Compound	Symmetry	Theory	Calculated electronic band gap [eV]
bismuth magnesium sulfide Bi4MgS7	C2/m	HSE06 with spin-orbit coupling	0.9